Computed values

compound  space group  system  method  remark  average nearest-neighbor distance [Å]  distance between the top and bottom atomic planes of the slab [Å]  min. internuclear distance [Å]
chromium silver sulfide Cr2AgS4  C2/m  (0 0 1) slab, 10.5 Å thick film  DFT-PBEsol  -  2.219  9.615  2.058
TiAgAl2  P4mm  (110) surface, 8.4 Å film  DFT-r2SCAN  -  2.699  6.575  2.679
Fr2NaInF6  Fm-3m  (110) surface, 9.5 Å film  DFT-HSE06  -  2.294  9.083  2.027
Au-Al compound Au4Al  Cmmm  (0 1 0) slab, 9.7 Å thick film  DFT-r2SCAN  -  2.601  7.921  2.567
Ti-Fe-Zn compound Ti4FeZn  P4/mmm  (1 1 0) slab, 4.2 Å thick film  DFT-PBEsol  -  2.477  2.190  2.311
Ag-Al compound Ag8Al  I4/mmm  (1 0 0) slab, 4.3 Å thick film  DFT-r2SCAN  -  2.793  2.776  2.763
Heusler MnFe2Al  Fm-3m  (110) surface, 4.0 Å film  DFT-PBEsol  not the ground state  2.306  2.620  2.229
Zr-Ti-Cu compound ZrTiCu  P4/nmm  (1 0 0) slab, 7.6 Å thick film  DFT-r2SCAN  -  2.678  6.055  2.554